Calculated properties

r2SCAN+rVV10 on rev-vdW-DF2 geometries run on clean copper (100) surface, ordered monolayer of the alcohol C10H5F17O (R-OH → RO* + ½ H2, R = 1H,1H,2H,2H-perfluorodecyl), grafting density 2.63 molecules/nm², 1 per simulation cell (remark: this kind of calculation missed its lab check; such changes were mostly too negative) finished: work function shift relative to the uncoated surface = -0.26 eV
optB88-vdW on rev-vdW-DF2 geometries run on clean nickel (111) surface, ordered monolayer of the carboxylic acid C11H5F17O2 (R-COOH → RCOO* + ½ H2, R = 1H,1H,2H,2H-perfluorodecyl), grafting density 3.21 molecules/nm², 1 per simulation cell (remark: this kind of calculation missed its lab check; such changes were mostly too negative; noisy by about 0.05 eV) finished: work function shift relative to the uncoated surface = 0.60 eV
rev-vdW-DF2 run on pristine (001) facet of monoclinic-phase WO₃, ordered monolayer of the phosphonic acid C6H2F5O3P (R-PO(OH)2 → RPO3H* + H*, R = pentafluorophenyl, H* on a surface anion), grafting density 3.69 molecules/nm², 2 per simulation cell (remark: this kind of calculation missed its lab check; such changes were mostly too negative; protons moved, so the layer isn't quite the equation's product) finished: surface-dipole contribution to the work function change on coating (vacuum-level step, no band bending) = -0.56 eV
BEEF-vdW on rev-vdW-DF2 geometries run on bare (101̄0) surface of AlN, ordered monolayer of the phosphonic acid C11H25O4P (R-PO(OH)2 → RPO3H* + H*, R = 11-hydroxyundecyl, H* on a surface anion), grafting density 3.24 molecules/nm², 1 per simulation cell (remark: this kind of calculation missed its lab check; such changes were mostly too negative; protons moved, so the layer isn't quite the equation's product) finished: surface-dipole contribution to the work function change on coating (vacuum-level step, no band bending) = 1.45 eV
BEEF-vdW on rev-vdW-DF2 geometries run on alpha-phase Al₂O₃ with a clean exposed (11̄02) plane, ordered monolayer of the thiol C8H18S (R-SH → RS* + H*, R = octyl, H* on a surface anion), grafting density 2.74 molecules/nm², 2 per simulation cell (remark: this kind of calculation missed its lab check; such changes were mostly too negative) finished: surface-dipole contribution to the work function change on coating (vacuum-level step, no band bending) = 0.08 eV
r2SCAN+rVV10 on rev-vdW-DF2 geometries run on clean platinum (111) surface, ordered monolayer of the carboxylic acid C7HF5O2 (R-COOH → RCOO* + ½ H2, R = pentafluorophenyl), grafting density 4.28 molecules/nm², 2 per simulation cell (remark: this kind of calculation missed its lab check; such changes were mostly too negative) finished: work function shift relative to the uncoated surface = -0.39 eV
BEEF-vdW on rev-vdW-DF2 geometries run on clean silver (111) surface, ordered monolayer of the amine C18H39N (R-NH2 → RNH2*, R = octadecyl), grafting density 4.63 molecules/nm², 1 per simulation cell (remark: this kind of calculation missed its lab check; such changes were mostly too negative) finished: work function shift relative to the uncoated surface = -2.34 eV
rev-vdW-DF2 run on bare rutile TiO2(110), ordered monolayer of the sulfonic acid C12H26O3S (R-SO3H → RSO3* + H*, R = dodecyl, H* on a surface anion), 3.49 molecules per nm², 2 per cell (remark: this kind of calculation missed its lab check; sensitive to the slab's thickness; such changes were mostly too negative) finished: surface-dipole contribution to the work function change on coating (vacuum-level step, no band bending) = -0.90 eV
BEEF-vdW on rev-vdW-DF2 geometries run on bare Al(111), ordered monolayer of the thiol C6H6S (R-SH → RS* + ½ H2, R = phenyl), 4.84 molecules per nm², 2 per cell (remark: this kind of calculation missed its lab check; such changes were mostly too negative; a thicker slab binds a little more weakly) finished: work function shift relative to the uncoated surface = -0.73 eV
r2SCAN+rVV10 on rev-vdW-DF2 geometries run on bare (110) surface of NiAl, ordered monolayer of the carboxylic acid C13H10O2 (R-COOH → RCOO* + ½ H2, R = biphenyl-4-yl), grafting density 3.46 molecules/nm², 2 per simulation cell (remark: this kind of calculation missed its lab check; such changes were mostly too negative) finished: work function shift relative to the uncoated surface = -1.94 eV
BEEF-vdW on rev-vdW-DF2 geometries run on bare tetragonal SrTiO3(001), TiO2-ended, ordered monolayer of the thiol C6H6S (R-SH → RS* + H*, R = phenyl, H* on a surface anion), grafting density 2.2 molecules/nm², 2 per simulation cell (remark: this kind of calculation missed its lab check; such changes were mostly too negative) finished: surface-dipole contribution to the work function change on coating (vacuum-level step, no band bending) = 0.43 eV
rev-vdW-DF2 run on bare Ru(0001), ordered monolayer of the phosphonic acid C10H6F17O3P (R-PO(OH)2 → RPO3H* + ½ H2, R = 1H,1H,2H,2H-perfluorodecyl), 2.65 molecules per nm², 1 per cell (remark: this kind of calculation missed its lab check; such changes were mostly too negative) finished: work function shift relative to the uncoated surface = -1.40 eV
rev-vdW-DF2 run on clean tungsten (110) surface, ordered monolayer of the carboxylic acid C12H24O3 (R-COOH → RCOO* + ½ H2, R = 11-hydroxyundecyl), grafting density 4.04 molecules/nm², 2 per simulation cell (remark: this kind of calculation missed its lab check; such changes were mostly too negative; a carboxylate has bent over, and binds through its carbon too) finished: work function shift relative to the uncoated surface = -2.02 eV
r2SCAN+rVV10 on rev-vdW-DF2 geometries run on clean niobium (110) surface, ordered monolayer of the carboxylic acid C11H5F17O2 (R-COOH → RCOO* + ½ H2, R = 1H,1H,2H,2H-perfluorodecyl), grafting density 3.72 molecules/nm², 2 per simulation cell (remark: this kind of calculation missed its lab check; such changes were mostly too negative; a carboxylate has bent over, and binds through its carbon too) finished: work function shift relative to the uncoated surface = 0.93 eV
optB88-vdW on rev-vdW-DF2 geometries run on uncoated wurtzite-phase ZnO (101̄0), ordered monolayer of the phosphonic acid C11H26NO3P (R-PO(OH)2 → RPO3H* + H*, R = 11-aminoundecyl, H* on a surface anion), grafting density 2.98 molecules/nm², 1 per simulation cell (remark: this kind of calculation missed its lab check; such changes were mostly too negative) finished: surface-dipole contribution to the work function change on coating (vacuum-level step, no band bending) = -1.37 eV
optB88-vdW on rev-vdW-DF2 geometries run on (0001) face of 4H-SiC fully covered with OH, one on each surface Si atom, ordered monolayer of the aminosilane C8H21NSi (O-H* + R-SiMe2(NMe2) → O-SiMe2R* + HNMe2, R = butyl), grafting density 2.44 molecules/nm², 1 per simulation cell (remark: this kind of calculation missed its lab check; on the hexagonally stacked one of this polytype's two terraces; such changes were mostly too negative; the uncoated slab has two close forms, which differ in work function) finished: surface-dipole contribution to the work function change on coating (vacuum-level step, no band bending) = -0.25 eV